First-principles data

With RPBE, we obtain for a regular aluminum–oxygen bond near the interface of Al2SiO5 on GaN(0001) (1.4 Å into the amorphous Al2SiO5 from interface 1, the Ga face, (0001), of GaN against Al2SiO5, total charge 0, reaction: among the atoms of Al-O + HF, a step that breaks O-H, O-Al, O-Al, Al-F, Al-O and Al-F and forms O-H, Al-O, Al-F and Al-O) (remark: one path at one site in one model; an end point may not be fully relaxed; not checked against measurements) an initial-state energy, E_IS, with the lone neutral site and HF in the gas phase as the energy zero of 1.25 eV. Calculations on a regular Si-O bond near the interface of amorphous SiO2 on β-Ga2O3(-201) (1.7 Å into the amorphous SiO2 from interface 1, total charge 0, reaction: Si-O + HF → Si-F + H-O) with HISS (remark: one path at one site in one model; the bonds that change differ from those named; an end point may not be fully relaxed; the reactants have a lower arrangement; not checked against measurements) yield an initial-state energy, E_IS, with the lone neutral site and HF in the gas phase as the energy zero of 0.04 eV. With RPBE, we obtain for a regular Si-N bond near the Si3N4/Si(001) interface (0.5 Å into the Si from interface 1, total charge 0, reaction: among the atoms of Si-N + HF, a step that breaks F-H and forms Si-F and N-H) (remark: one path at one site in one model; not checked against measurements) an initial-state energy, E_IS, with the lone neutral site and HF in the gas phase as the energy zero of 0.56 eV and a final-state energy on the reaction path, measured from the unreacted neutral site and isolated HF of 0.54 eV. With r2SCAN+rVV10, we obtain for an intact In–O bond close to the Al2O3/In0.5Ga0.5As(001) interface with cation termination (0.5 Å into the amorphous Al2O3 from interface 1, the upper cation-terminated (001) face of In0.5Ga0.5As against Al2O3, total charge 0, reaction: among the atoms of In-O + HF, a step that breaks In-O and F-H and forms O-H) (remark: one path at one site in one model; not checked against measurements) an initial-state energy, E_IS, with the lone neutral site and HF in the gas phase as the energy zero of 0.29 eV and a final-state energy on the reaction path, measured from the unreacted neutral site and isolated HF of -0.78 eV.